Calculations on Ti₄Mn₃Rh (space group No. 123) (-3% [110] uniaxial strain) with r2SCAN-L (remark: doubtful: the average over energy may be far from the value at the Fermi level itself, and can even change the other way) yield a near-Fermi-level density of states (DOS, window half-width ≈ 0.2 eV) of 0.846 states/eV per atom.